compound & case & method & remark & result \\
\hline
AlN:Si (P6₃mc) with [Si] = 6.7×10²⁰ cm⁻³ (1.39% of Al sites) & periodic array of neutral dopants, at the undoped r2SCAN lattice, site symmetry m, no spin-orbit coupling & r²SCAN & not checked against measurements; another form is close in energy, and other methods may prefer it & calculated mean energy of the majority-spin impurity band in the gap (above the valence band edge) 4.14 eV; calculated bottom of the majority-spin impurity band in the gap (above the valence band edge) 4.04 eV; calculated top of the majority-spin impurity band in the gap (above the valence band edge) 4.18 eV; filling of the majority-spin impurity band in the gap 100 %; share on Si of the majority-spin impurity band in the gap 19 %; share on Si's neighbors of the majority-spin impurity band in the gap 30 % \\
diamond (Fd-3m) with Ga on 1.56% of the C sites (2.8×10²¹ cm⁻³) & periodic array of neutral dopants, at the undoped r2SCAN lattice, no spin-orbit coupling & HSE06 on r2SCAN geometries & not checked against measurements; its carriers are neither clearly free nor bound; the valence band edge is ill-defined & calculated mean energy of the majority-spin impurity band in the gap (above the valence band edge) 0.20 eV; calculated bottom of the majority-spin impurity band in the gap (above the valence band edge) -0.18 eV; calculated top of the majority-spin impurity band in the gap (above the valence band edge) 0.60 eV; filling of the majority-spin impurity band in the gap 96 %; share on Ga of the majority-spin impurity band in the gap 18 %; share on Ga's neighbors of the majority-spin impurity band in the gap 27 % \\
cubic SiC (3C, F-43m) with 6.25% of the silicon atoms replaced by cadmium (3.0×10²¹ cm⁻³) & periodic array of neutral dopants, at the undoped r2SCAN lattice, no spin-orbit coupling & r²SCAN & not checked against measurements; its carriers are neither clearly free nor bound; the valence band edge is ill-defined & calculated mean energy of the majority-spin impurity band in the gap (above the valence band edge) 0.10 eV; calculated bottom of the majority-spin impurity band in the gap (above the valence band edge) -0.09 eV; calculated top of the majority-spin impurity band in the gap (above the valence band edge) 0.28 eV; filling of the majority-spin impurity band in the gap 100 %; share on Cd of the majority-spin impurity band in the gap 14 %; share on Cd's neighbors of the majority-spin impurity band in the gap 37 % \\